First-principles data

clean (001) face of HfO2 in the monoclinic phase, surface O atom (bonded to 2 Hf, and to B of the adsorbate; level with the adsorbate-free surface's top heavy atom) beside intact adsorbed BF3, at a coverage of 0.95/nm²
functional: PBEsol ΔSCF on r2SCAN+rVV10 geometries
remark: its lab check passed, but had no case like this; the surface is metastable, as it has a lower form; partly dissociated, with a bond stretched by over 18%; at best metastable, as a reacted form is lower; a bond of the surface opens
O 1s binding energy (referenced to the vacuum level of the adsorbate-free surface, calibrated to one measured line): 537.18 eV
oxygen 1s core-electron binding energy shift (ΔCEBE) from the same level in the substrate: 1.00 eV

(101) face of alpha-cristobalite SiO2 carrying 4.9 hydroxyls per square nanometre as single silanols, O atom (in CHO2Ru; bonded to C and Ru; accepting an H bond from O; one of 2 alike) of the adsorbed product of the step O-Ru(C5H5)* + HCOOH → O-Ru(O2CH)* + CpH (earlier: RuCp2 binds at O-H and loses Cp as CpH), at a coverage of 0.61/nm²
functional: HSE06 ΔSCF on r2SCAN+rVV10 geometries
remark: its lab check passed, but had no case like this; the product may have lower forms
O 1s binding energy (referenced to the vacuum level of the adsorbate-free surface, calibrated to one measured line): 538.38 eV
oxygen 1s core-electron binding energy shift (ΔCEBE) from the same level in the substrate: 0.43 eV